Eu3Ga8 in Immm by GGA-PBE -> formation energy -0.52 eV/atom
CsFeO2 in P212121 by r2SCAN meta-GGA -> formation energy -1.79 eV/atom
LiLa(CN2)2 in I4/mcm by r2SCAN meta-GGA -> formation energy -0.85 eV/atom
FeRuPt$_{6}$ in Pm$\bar{3}$m by r2SCAN meta-GGA -> formation energy -0.13 eV/atom
Ca$_{2}$YSi$_{4}$ in P$\bar{4}$m2 by r2SCAN meta-GGA -> formation energy -0.58 eV/atom
Pd5Ag2CdSn2 in R-3m by r2SCAN meta-GGA -> formation energy -0.36 eV/atom
Ca7Se6Cl2 in P4/mmm by r2SCAN+rVV10 -> formation energy -2.37 eV/atom
CaB$_{2}$O$_{4}$ in Ima2 by r2SCAN meta-GGA -> formation energy -2.88 eV/atom [measured: CaB2O4 (orthorhombic): formation enthalpy -2077 kJ/mol (298 K)]
MnFeF$_{6}$ in C2/c by r2SCAN+U -> formation energy -2.69 eV/atom
VCl$_{3}$ in P6$_{3}$/mcm by r2SCAN+U+rVV10 -> formation energy -1.45 eV/atom [measured: VCl3 (R-3): formation enthalpy -137 kcal/mol (298 K)]
La$_{2}$ZnTiO$_{6}$ in I4/m by r2SCAN meta-GGA -> formation energy -3.25 eV/atom
LiRuO$_{2}$ in Fd$\bar{3}$m, spin-paired calculation by r2SCAN meta-GGA -> formation energy -1.36 eV/atom